Simulation summary

KInO2 (potassium indium oxide) [P63/mmc], (11-20) face, d_slab = 5.0 Å; DFT-HSE06; surface energy: 0.87 J m-2